Simulation summary

| Formula | Symmetry | Case | Theory | Remark | Result |
|---|---|---|---|---|---|
| RbNbB$_2$O$_6$ | Pmn2$_1$ | free carriers (electrons) | HSE06 + SOC | - | peak relaxation-time-normalized power factor at 300 K with S at least 100 μV K⁻¹ in absolute value 8.1 ×10¹⁰ W/(m K² s) |
| orthorhombic Cd$_2$SnO$_4$ | - | - | r2SCAN + SOC | The undoped crystal's own electrons and holes change the coefficient by 10 μV/K or more up to 10¹⁸ per cm³ at 900 K, and the second set's often at heavier doping and lower temperature too. Those values hang on the gap, and on giving electrons and holes the same relaxation time. r2SCAN usually makes a gap too narrow. HSE06 gives these bands a gap of 2.05 eV | intrinsic σ/τ along the a axis at 900 K 0.017 ×10¹⁸ per Ω m s; intrinsic electrical conductivity in the b direction divided by the relaxation time at 900 K 0.017 ×10¹⁸ per Ω m s; σ$_{cc}$/τ at zero doping and T = 900 K 0.017 ×10¹⁸ per Ω m s |
| antiferroelectric NaCN | Pmmn | - | r2SCAN | - | highest lattice vibrational frequency 2155 cm⁻¹; highest LO phonon frequency at Γ 2155 cm⁻¹; first moment of the normalized phonon density of states 387 cm⁻¹; Θ$_D$ from the first moment of the phonon DOS 742 K; largest phonon band gap 1849 cm⁻¹; E$_{ZPE}$ 71.9 meV atom⁻¹ |
| C$_3$H$_4$KN$_7$O | P2$_1$ | - | r2SCAN+rVV10 | - | lattice vibrational free energy at 50 K 175 meV atom⁻¹; lattice vibrational free energy at 100 K 173 meV atom⁻¹; lattice vibrational free energy at 200 K 166 meV atom⁻¹; lattice vibrational free energy at 298 K 154 meV atom⁻¹; lattice vibrational free energy at 600 K 97 meV atom⁻¹; lattice vibrational free energy at 1000 K -20 meV atom⁻¹ |
| Mg4TeSe2S | P-4m2 | holes | HSE06 + SOC | - | S at carrier concentration 1e+18 cm⁻³ and T = 300 K 650 μV/K; S at carrier concentration 1e+19 cm⁻³ and T = 300 K 452 μV/K; S at carrier concentration 1e+20 cm⁻³ and T = 300 K 258 μV/K; S at carrier concentration 1e+21 cm⁻³ and T = 300 K 79 μV/K |
| Pt3Bi2Se2 | I213 | holes | r2SCAN + SOC | The undoped crystal's own electrons and holes change the coefficient by 10 μV/K or more up to 10²¹ per cm³ at 300 K, up to 10²¹ at 600 K and up to 10²¹ at 900 K, and the second set's often at heavier doping and lower temperature too. Those values, of which some even have their sign reversed, hang on the overlap, and on giving electrons and holes the same relaxation time. r2SCAN can close a real gap. HSE06 gives these bands no gap | S at carrier concentration 1e+18 cm⁻³ and T = 300 K -7 μV/K; S at carrier concentration 1e+19 cm⁻³ and T = 300 K -7 μV/K; S at carrier concentration 1e+20 cm⁻³ and T = 300 K -7 μV/K; S at carrier concentration 1e+21 cm⁻³ and T = 300 K -7 μV/K |
| NbP$_2$S$_8$ | P$\bar{4}$n2 | - | r2SCAN | - | strongest infrared line wavenumber 458 cm⁻¹; infrared intensity I$_{IR}$ of the strongest IR-active phonon 781 km/mol; sum of infrared (IR) band intensities 3123 km/mol; highest LO frequency of the IR-active modes 655 cm⁻¹ |
| CuSbAs2 | I-42d | electrons | r2SCAN + SOC | The undoped crystal's own electrons and holes change the coefficient by 10 μV/K or more up to 10²⁰ per cm³ at 300 K, up to 10²⁰ at 600 K and up to 10²¹ at 900 K, and the second set's often at heavier doping and lower temperature too. Those values, of which some even have their sign reversed, hang on the overlap, and on giving electrons and holes the same relaxation time. r2SCAN can close a real gap. HSE06 gives these bands no gap | S at carrier concentration 1e+18 cm⁻³ and T = 300 K 2 μV/K; S at carrier concentration 1e+19 cm⁻³ and T = 300 K 1 μV/K; S at carrier concentration 1e+20 cm⁻³ and T = 300 K -11 μV/K; S at carrier concentration 1e+21 cm⁻³ and T = 300 K -36 μV/K |